Computed values

According to DD-RSH-CAM, an interstitial F atom in cubic Dy2O3 has a nearest-neighbour F–Dy distance, charge state +1 of 2.33 Å.